[DFT (r2SCAN)] YGa4 (Imma): E_f = -0.44 eV/atom